Simulation summary

1. Ba$_{31}$O$_{30}$(OH)Br (P1): PBE0 net magnetic moment 0.00 μB/atom
2. magnesium thorium oxide Mg$_{7}$Th$_{2}$O$_{11}$ (P4/nmm): r2SCAN+U net magnetic moment 0.00 μB/atom
3. Cu8NiIn7Te16 (P-4): DFT (r2SCAN) net magnetic moment 0.00 μB/atom
4. Ba2As2O7 (P-1): hybrid DFT (HSE06) net magnetic moment 0.00 μB/atom
5. cesium manganese selenide Cs$_{2}$MnSe$_{2}$ (Pccm): r2SCAN+rVV10 net magnetic moment 0.00 μB/atom
6. HfGe$_{4}$O$_{10}$ (C2/m): DFT-PBEsol net magnetic moment 0.00 μB/atom
7. intermetallic Ta$_{3}$W$_{2}$Ni$_{4}$ (P4/mmm): DFT (r2SCAN) net magnetic moment 0.00 μB/atom
8. LiMg3IrPtGa2 (P-4m2): r2SCAN+rVV10 net magnetic moment 0.00 μB/atom
9. yttrium nitride Y$_{6}$N$_{5}$ (C2/m): r2SCAN+rVV10 net magnetic moment 0.00 μB/atom
10. barium oxide (Cmcm): HSE06+D3 net magnetic moment 0.00 μB/atom
11. Sr$_{7}$Al$_{4}$O$_{12}$Te (P4/mmm): DFT (r2SCAN) net magnetic moment 0.00 μB/atom
12. full-Heusler Ru$_{2}$MnSb: DFT (r2SCAN) net magnetic moment 0.00 μB/atom
13. magnesium titanium nitride MgTi$_{2}$N$_{3}$ (C2/m): DFT (r2SCAN) net magnetic moment 0.00 μB/atom
14. Ba4Ga6As12Te (I-43m): r2SCAN+rVV10 net magnetic moment 0.00 μB/atom
15. Pd2RhTe2Se (Pnma): DFT-PBEsol net magnetic moment 0.00 μB/atom
16. GdAg$_{7}$HgSn$_{3}$Te$_{4}$Se$_{8}$ (P1): DFT (r2SCAN) (remark: the magnetic order is undecided) net magnetic moment 0.29 μB/atom